DFT results

crystal & space group & case & functional & remark & result \\
\hline
CsMg$_{4}$SbBi$_{2}$ & No. 123 & - & DFT-LDA & - & formation energy from the elements -0.4 eV/atom \\
Ta$_{2}$AgBr$_{12}$ (tantalum silver bromide) & No. 2 & - & HSE06+D3(BJ) & - & theoretical E$_{gap}$ 0.0 eV \\
Cs$_{2}$MgH$_{4}$ (cesium magnesium hydride) & No. 139 & -0.8% uniaxial strain along [100] & SevenNet-l3i5+D3(BJ) (machine-learned potential) & without LO-TO splitting & maximum zone-center phonon frequency (no LO-TO splitting) 1039 cm⁻¹ \\
RbTl$_{2}$TaO$_{4}$ (rubidium thallium tantalum oxide) & No. 8 & - & HSE & - & lowest Γ-point phonon frequency excluding acoustic modes (imaginary reported as negative) 12.50 cm⁻¹ \\
W$_{2}$NiAl$_{3}$ intermetallic & No. 166 & on the lattice of Ta2NiAl3 & GGA-PBEsol & - & DOS near E$_{F}$ (about ±0.2 eV) 0.445 states/eV per atom \\
TaPt intermetallic & No. 129 & - & EAM (force field) & doubtful: it relaxed to a cell whose proportions differ from the given one's by over 8% & elastic constant C$_{44}$ 78.21 GPa; ν (Hill average) 0.392 \\
Li$_{2}$PbGeTeS$_{2}$Se & No. 8 & - & optPBE-vdW & - & volume 25 Å3/atom \\
HOF & No. 19 & at 2 GPa & r²SCAN+D3(BJ) & - & lowest Γ-point phonon frequency excluding acoustic modes (imaginary reported as negative) 97.84 cm⁻¹ \\